First-principles data

r2SCAN with semicore states gives an In atom (bonded to 6 O at 2.11 to 2.32 Å) in a-InGaZnO4 (defect-free quenched configuration #3) (remark: such values missed their lab check, which had only other elements; a learned potential made the glass) a quadrupole coupling C_Q of ¹¹⁵In of -191 MHz.